DFT results

With r2SCAN molecular dynamics, we obtain for the recoil ejection of H from the surface of AlN(10-10) with one F on each top Al and one H on each top N (5.507 eV H recoil perpendicular to and away from the surface, site 0.64 Å below the outermost atom, 1 H–N surface bond, cell area 0.93 nm², 0 K, one run) a force pulling the H back (at 1.79 fs) of 4.90 eV/Å, a force pulling the H back (at 4.32 fs) of 2.54 eV/Å, a force pulling the H back (at 8.34 fs) of 0.85 eV/Å, a force pulling the H back (at 14.13 fs) of 0.29 eV/Å and a force pulling the H back (at 21.44 fs) of 0.11 eV/Å.
With r2SCAN molecular dynamics, we obtain for the recoil ejection of H from the surface of initially bare monoclinic HfO2(-111), then modified (added HBr: 0.8 per nm²) (kick along the outward normal to the H atom, which has 1 H-O bond to the surface and lies 0.39 Å below the highest atom, 1.31 nm² cell at 0 K, one trajectory after a recoil of 5.704 eV) a force pulling the H back (at 1.74 fs) of 5.38 eV/Å, a force pulling the H back (at 4.18 fs) of 4.06 eV/Å, a force pulling the H back (at 9.28 fs) of 0.55 eV/Å and a force pulling the H back (at 18.51 fs) of 0.01 eV/Å.
Calculations on the recoil ejection of H from the surface of restructured form of amorphous InGaZnO4 with OH (6.049 eV H recoil perpendicular to and away from the surface, outermost site, 1 H–O surface bond, cell area 1.16 nm², 0 K, one run) with r2SCAN molecular dynamics (remark: a learned potential made the glass) yield a force pulling the H back (at 1.67 fs) of 5.28 eV/Å, a force pulling the H back (at 3.85 fs) of 4.33 eV/Å, a force pulling the H back (at 7.53 fs) of 1.49 eV/Å and a force pulling the H back (at 15.1 fs) of 0.15 eV/Å.
Calculations on the recoil ejection of H from the surface of Si(110), with one H on each top Si atom, then modified (added HCl: 0.8 per nm²) (kick along the outward normal to the H atom, which has 1 H-Si bond to the surface and is outermost, 1.25 nm² cell at 0 K, one trajectory after a recoil of 3.875 eV) with r2SCAN molecular dynamics yield a force pulling the H back (at 2.08 fs) of 2.92 eV/Å, a force pulling the H back (at 4.75 fs) of 2.47 eV/Å, a force pulling the H back (at 8.68 fs) of 0.89 eV/Å and a force pulling the H back (at 14.18 fs) of 0.39 eV/Å.